{"formula": "FeCoNi", "sg": "I4mm, No. 107", "xc": "DFT (PBEsol)", "atomic volume [A^3/atom]": 10.7}
{"formula": "ordered In0.5Ga0.5Sb", "sg": "P3m1, No. 156", "xc": "DFT (PBE)", "atomic volume [A^3/atom]": 33.3}
{"formula": "HfZrTi2Si2Ge2", "sg": "Pm", "case": "1 + 1 superlattice", "xc": "DFT (r2SCAN)", "formation energy from the elements [eV atom⁻¹]": -0.78}
{"formula": "Ta2Nb2AsP3", "sg": "Cm, No. 8", "case": "1 + 1 superlattice", "xc": "DFT (PBEsol)", "remark": "doubtful: it includes the strain energy of another functional's geometry", "formation energy from the elements [eV atom⁻¹]": -0.96}
{"formula": "TaS2", "case": "atomically thin sheet, two layers, turned 180°, S over S", "xc": "rev-vdW-DF2", "WF [eV]": 5.30}
{"formula": "SnBiSbTe4", "case": "sheet, two layers, turned 180°, Te over Te", "xc": "DFT-LDA", "remark": "doubtful", "ionisation energy [eV]": 5.15}
{"formula": "Ta2HfNbV2C4", "sg": "Pm, No. 6", "case": "1 + 1 superlattice", "xc": "MS2", "average DOS within approximately ±0.4 eV of the Fermi level [states/eV per atom]": 0.309}
{"formula": "bcc Fe", "sg": "Im-3m, No. 229", "xc": "DFT (PBEsol)", "total magnetic moment per atom [μ_B/atom]": 2.13, "experiment": "saturation moment per atom = 2.2 μB (bcc, 0 K)"}